We ran B3LYP-D4/C-PCM on the eighth transition state in the aqueous cleavage of the Si-N bond of Si(NH2)2(OH)-NHSiH3 (a cluster model of silicon nitride) by water (helped by H2PO4⁻) (3 further explicit waters, etchant at 1 mol/L, associative path; at this point: Si-N breaks) and found that its distance between the central Si and the leaving N is 2.508 angstrom and its imag. freq. (abs. value) is 134 cm^-1.
We ran B3LYP-D4/C-PCM on the third intermediate in the aqueous cleavage of the Si-N bond of Si(NHSiH3)2(NH2)-NH2 (a cluster model of silicon nitride) by acid hydrolysis with H3O⁺ (3 further explicit waters, etchant at 1 mol/L, associative path; at this point: adduct) and found that its distance between the central Si and the leaving N is 1.994 angstrom, its internuclear separation R(Si–O) of the new bond is 1.665 angstrom and its new bond–leaving group bond angle is 90 degrees.
When the sixth transition state in the aqueous cleavage of the Si-N bond of Si(NH2)3-N(SiH3)2 (a cluster model of silicon nitride) by H2SO4 (3 further explicit waters, etchant at 1 mol/L, its parts already together, associative path; at this point: Si-N breaks) is calculated with B3LYP-D4/C-PCM, the distance between the central Si and the leaving N is 2.573 angstrom and the imag. freq. (abs. value) is 123 cm^-1.
We ran B3LYP-D4/C-PCM on the second intermediate in the aqueous cleavage of the Si-N bond of Si(NH2)3-NHSi(OH)3 (a cluster model of silicon nitride) by F⁻ (3 further explicit waters, etchant at 1 mol/L, associative path; at this point: adduct) and found that its distance between the central Si and the leaving N is 1.754 angstrom, its internuclear separation R(Si–F) of the new bond is 1.737 angstrom and its new bond–leaving group bond angle is 92 degrees.
When the fourth intermediate in the aqueous cleavage of the Si-N bond of Si(NH2)2F-NH2 (a cluster model of silicon nitride) by F⁻ (3 further explicit waters, etchant at 1 mol/L, associative path; at this point: adduct) is calculated with B3LYP-D4/C-PCM, the distance between the central Si and the leaving N is 2.029 angstrom, the internuclear separation R(Si–O) of the new bond is 1.764 angstrom and the new bond–leaving group bond angle is 173 degrees.
When the gas-phase reaction Si(CH3)3(NHSi(CH3)3) + Si(OH)3(Si(OH)3) → Si(CH3)3(Si(OH)3) + Si(CH3)3(NHSi(OH)3) (second reactant: a molecular model of an oxygen vacancy, which is an Si-Si bond; surface modeled: silica) is calculated with ωB97X-D3(BJ), the bond length r(Si–N) (reactant 1, reacting bond) is 1.73 angstrom, the Mayer's bond order for the reacting silicon-nitrogen bond in the first-listed reactant is 1.08, the Hirshfeld partial charge on Si at the reaction center of the first reactant is 0.42 e, the interatomic distance of the second reactant's Si–Si bond involved in the reaction is 2.32 angstrom, the Mayer bond order of the reacting Si–Si bond in the second reactant is 0.88 and the Hirshfeld partial charge on Si at the reaction site of the second reactant is 0.42 e.
When the first transition state in the aqueous cleavage of the Si-N bond of Si(NH2)2F-N(SiH3)2 (a cluster model of silicon nitride) by water (3 further explicit waters, in pure water, associative path; at this point: Si-O forms) is calculated with B3LYP-D4/C-PCM, the distance between the central Si and the leaving N is 1.734 angstrom, the imag. freq. (abs. value) is 67 cm^-1, the d(Si–O) of the forming bond is 2.444 angstrom and the forming bond–leaving group bond angle is 83 degrees.
When the second intermediate in the aqueous cleavage of the Si-N bond of SiF3-NH2 (a cluster model of silicon nitride) by F⁻ (3 further explicit waters, etchant at 1 mol/L, associative path; at this point: adduct) is calculated with B3LYP-D4/C-PCM, the distance between the central Si and the leaving N is 1.810 angstrom, the internuclear separation R(Si–O) of the new bond is 1.988 angstrom and the new bond–leaving group bond angle is 89 degrees.